Computed values

- bare RuAl(110) surface, surface Ru atom (bonded to 6 Al and 4 Ru, and to C of the adsorbate; 0.1 Å above the adsorbate-free surface's top heavy atom; one of 2 alike) beside reacted InMe3 (split into CH3In (on Al and Ru) and 2 × CH3 (on Al and Ru)), 1.00 nm⁻² coverage: r²SCAN ΔSCF on r²SCAN+rVV10 geometries (remark: its lab check passed, but had no case like this; other products may be lower) Ru 3d5/2 binding energy shift relative to the substrate peak 0.13 eV, ΔBE_initial(Ru 3d5/2) vs. substrate peak 0.22 eV, Ru 3d5/2 core-level shift from the substrate line (final-state part only) -0.09 eV